* Ge2Si3 (C2/m), neutral Ge vacancy (next to 1 Ge and 3 Si), 30-atom cell: DFT-LDA calculated ε(lowest unoccupied) − ε(highest occupied) 0.000 eV
* W4Se7Te (P3m1), neutral Te-on-W antisite (site 3 of 4), 36-atom cell: PBE+D3(BJ) calculated ε(lowest unoccupied) − ε(highest occupied) 0.000 eV